Simulation summary

| compound | case | method | remark | result |
|---|---|---|---|---|
| a-InGaZnO₄ cooled at a rate of 3 × 10¹² K/s | In atom (bonded to 5 O at 2.08 to 2.24 Å), defect-free, melt-quenched sample 1 | HSE06 on r2SCAN geometries | such values missed their lab check, which had only other elements; a learned potential made the glass | ¹¹⁵In nuclear quadrupole coupling constant (C_Q) 425 MHz |
| indium gallium oxide (amorphous, 3 In per 1 Ga) | In atom (bonded to 5 O; to 6 O without the defect; 3.42 Å from the defect) at interstitial H (charge -1; as a hydroxyl; nearest metals Ga at 2.5 Å, In at 2.6 Å, In at 2.9 Å, Ga at 3.0 Å and In at 3.1 Å) | HSE06 on r2SCAN geometries | such values missed their lab check, which had only other elements; a learned potential made the glass; metals trap two of the electrons, and in HSE06 such forms are almost never as stable as charge +1 | ¹¹⁵In nuclear quadrupole coupling constant (C_Q) -246 MHz |
| indium gallium oxide (amorphous, 1 In per 1 Ga) | In atom (bonded to 6 O; 2.91 Å from the defect) at an O vacancy holding two H (charge +2; as one H on metal and a hydroxyl; the missing O was bonded to 1 In and 2 Ga; nearest metals Ga at 1.8 Å, Ga at 1.9 Å, In at 2.4 Å, Ga at 3.4 Å and In at 3.8 Å) | HSE06 on r2SCAN geometries | such values missed their lab check, which had only other elements; a learned potential made the glass | ¹¹⁵In nuclear quadrupole coupling constant (C_Q) 183 MHz |
| amorphous In2O3 | In atom (bonded to 4 O at 2.04 to 2.12 Å), defect-free, quenched sample 3 | r²SCAN | such values missed their lab check, which had only other elements; a learned potential made the glass | ¹¹⁵In nuclear quadrupole coupling constant (C_Q) 186 MHz; asymmetry parameter of the nuclear quadrupole interaction 0.69 |
| a-In–Ga–Zn–O with cation ratio In:Ga:Zn = 3:1:1 | In atom (bonded to 6 O at 2.06 to 2.30 Å), defect-free, melt-quenched sample 2 | HSE06 on r2SCAN geometries | such values missed their lab check, which had only other elements; a learned potential made the glass; the sign means little, as η is near 1 | ¹¹⁵In nuclear quadrupole coupling constant (C_Q) 206 MHz |
| indium gallium oxide (amorphous, 1 In per 2 Ga) | In atom (neighbours O at 2.14, 2.14, 2.18, 2.34, 2.59 and 2.60 Å; H at 1.90 Å; nearest metal In at 3.09 Å; 1.9 Å from the defect) at an O vacancy holding one H (charge +1; as H on metal; the missing O was bonded to 4 In; nearest metals In at 2.1 Å, In at 2.2 Å, In at 2.3 Å, Ga at 3.3 Å and In at 3.6 Å) | LAK on r2SCAN geometries | such values missed their lab check, which had only other elements; a learned potential made the glass | ¹¹⁵In nuclear quadrupole coupling constant (C_Q) 228 MHz; asymmetry parameter of the nuclear quadrupole interaction 0.73 |
| a-In–Ga–Zn–O with cation ratio In:Ga:Zn = 2:1:1 | In atom (bonded to 5 O; 3.60 Å from the defect) at an O vacancy holding two H (charge +2; as one H on metal and a hydroxyl; the missing O was bonded to 4 In; nearest metals In at 2.0 Å, In at 2.3 Å, In at 2.4 Å, In at 2.7 Å and In at 3.6 Å) | LAK on r2SCAN geometries | such values missed their lab check, which had only other elements; a learned potential made the glass | ¹¹⁵In nuclear quadrupole coupling constant (C_Q) 174 MHz |
| a-In–Ga–Zn–O with cation ratio In:Ga:Zn = 3:1:2 | In atom (bonded to 5 O; 2.80 Å from the defect) at interstitial H (charge -1; as a hydroxyl; nearest metals Ga at 2.5 Å, In at 2.8 Å, Zn at 2.8 Å, Zn at 3.2 Å and Ga at 3.3 Å) | r²SCAN | such values missed their lab check, which had only other elements; a learned potential made the glass; it may ionize in a larger cell; metals trap two of the electrons, and in HSE06 such forms are almost never as stable as charge +1 | ¹¹⁵In nuclear quadrupole coupling constant (C_Q) -257 MHz; asymmetry parameter of the nuclear quadrupole interaction 0.55 |
| amorphous In-Ga-Zn oxide (In:Ga:Zn = 10:1:1) | In atom (bonded to 6 O; 3.80 Å from the defect) at interstitial H (charge -1; as a hydroxyl; nearest metals In at 2.4 Å, In at 2.5 Å, In at 2.6 Å, In at 2.9 Å and In at 3.1 Å) | HSE06 on r2SCAN geometries | such values missed their lab check, which had only other elements; a learned potential made the glass; it may ionize in a larger cell; metals trap two of the electrons, and in HSE06 such forms are almost never as stable as charge +1 | ¹¹⁵In nuclear quadrupole coupling constant (C_Q) -370 MHz |
| indium zinc oxide (amorphous, 1 In per 1 Zn) | In atom (bonded to 5 O; 2.72 Å from the defect) at interstitial H (charge -1; as a hydroxyl; nearest metals Zn at 2.4 Å, Zn at 2.5 Å, In at 2.5 Å, In at 2.6 Å and In at 2.7 Å) | r²SCAN | such values missed their lab check, which had only other elements; a learned potential made the glass; it may ionize in a larger cell; metals trap two of the electrons, and in HSE06 such forms are almost never as stable as charge +1; includes a lasting rearrangement of the glass | ¹¹⁵In nuclear quadrupole coupling constant (C_Q) 243 MHz; asymmetry parameter of the nuclear quadrupole interaction 0.55 |
| amorphous In-Ga-Zn oxide (In:Ga:Zn = 4:1:1) | In atom (bonded to 5 O at 2.06 to 2.25 Å), defect-free, quenched sample 2 | r2SCAN with semicore states | such values missed their lab check, which had only other elements; a learned potential made the glass | ¹¹⁵In nuclear quadrupole coupling constant (C_Q) -78 MHz |
| a-In–Ga–Zn–O with cation ratio In:Ga:Zn = 1:1:2 | In atom (bonded to 6 O at 2.07 to 2.38 Å), defect-free, melt-quenched sample 6 | HSE06 on r2SCAN geometries | such values missed their lab check, which had only other elements; a learned potential made the glass | ¹¹⁵In nuclear quadrupole coupling constant (C_Q) -281 MHz |
| a-In–Ga–Zn–O with cation ratio In:Ga:Zn = 2:1:2 | In atom (bonded to 6 O; 2.97 Å from the defect) at interstitial H (charge -1; as H on metal; nearest metals In at 1.8 Å, In at 2.0 Å, In at 3.0 Å, Ga at 3.0 Å and Zn at 3.2 Å) | HSE06 on r2SCAN geometries | such values missed their lab check, which had only other elements; a learned potential made the glass; usually not the lowest form at this charge | ¹¹⁵In nuclear quadrupole coupling constant (C_Q) 214 MHz |
| a-In–Ga–Zn–O with cation ratio In:Ga:Zn = 5:1:3 | In atom (bonded to 6 O; to 5 O without the defect; 2.67 Å from the defect) at interstitial H (charge -1; as a hydroxyl; nearest metals Zn at 2.4 Å, In at 2.6 Å, Zn at 2.6 Å, In at 2.7 Å and Zn at 2.9 Å) | HSE06 on r2SCAN geometries | such values missed their lab check, which had only other elements; a learned potential made the glass; it may ionize in a larger cell; metals trap two of the electrons, and in HSE06 such forms are almost never as stable as charge +1; includes a lasting rearrangement of the glass; the sign means little, as η is near 1 | ¹¹⁵In nuclear quadrupole coupling constant (C_Q) -224 MHz |
| indium zinc oxide (amorphous, 5 In per 1 Zn) | In atom (bonded to 5 O; 2.50 Å from the defect) at interstitial H (charge +1; as a hydroxyl; nearest metals In at 2.5 Å, In at 2.6 Å, In at 2.7 Å, In at 2.9 Å and In at 3.0 Å) | HSE06 on r2SCAN geometries | such values missed their lab check, which had only other elements; a learned potential made the glass | ¹¹⁵In nuclear quadrupole coupling constant (C_Q) 341 MHz |
| a-In–Ga–Zn–O with cation ratio In:Ga:Zn = 2:2:1 | In atom (bonded to 5 O at 2.05 to 2.15 Å), defect-free, melt-quenched sample 8 | r²SCAN | such values missed their lab check, which had only other elements; a learned potential made the glass; the sign means little, as η is near 1 | ¹¹⁵In nuclear quadrupole coupling constant (C_Q) 214 MHz; asymmetry parameter of the nuclear quadrupole interaction 0.93 |